Computed values

formula  symmetry  method  magnetization M [μB per atom]
Mo5O12F3  P1  r²SCAN+U  0.00